compound & space group & system & method & remark & result \\
\hline
CNH$_{6}$F & R3m & sheet, 1 layer & PBE+D3(BJ) & doubtful & ionisation energy 7.84 eV \\
LaY & R3m & (11-20) surface, 5.5 Å film & rev-vdW-DF2 & - & workfunction 2.96 eV \\
ordered BiSbSe$_{1.5}$Te$_{1.5}$ & Pm & - & DFT-PBE & - & volume 33.5 A^3/atom \\
LaPd$_{2}$Ge$_{2}$ (lanthanum palladium germanide) & I4/mmm & germanium-site gallium, 25% Ga & RPBE & - & electronic density of states near the Fermi level (within about 0.4 eV) 0.626 states/eV per atom \\